Calculated properties

r²SCAN on HSE06 geometries gives the F–Sn complex (F(O)–Sn(Si)) in alpha-quartz silicon dioxide in P3_221, #154 (charge 0, spin 1/2, about C1 symmetry, nucleus: O with 1 Si at 1.59 Å and 1 Sn at 1.97 Å, 1.97 Å from the atom with the most spin) a quadrupole coupling eQVzz/h of ¹⁷O of -4.64 MHz and a net spin on the atom (in its Voronoi cell) of 0.097 electrons.
r²SCAN on HSE06 geometries gives interstitial Mo in monoclinic HfO2 in P21/c (charge +3, spin 1/2, about C1 symmetry, nucleus: O with 3 Hf at 2.12 to 2.38 Å and 1 Mo at 2.15 Å, 2.15 Å from the atom with the most spin) a quadrupole coupling eQVzz/h of ¹⁷O of -3.86 MHz and a net spin on the atom (in its Voronoi cell) of 0.025 electrons.
r²SCAN on HSE06 geometries predicts that a vacancy of O in θ-Al2O3 in C2/m (charge -1, spin 1/2, on the O site with 3 Al at a mean 1.79 Å, about Cs symmetry, nucleus: O with 3 Al at 1.75 to 1.87 Å, 5.73 Å from the atom with the most spin) has a quadrupole coupling eQVzz/h of ¹⁷O of 3.25 MHz and a net spin on the atom (in its Voronoi cell) of 0.027 electrons.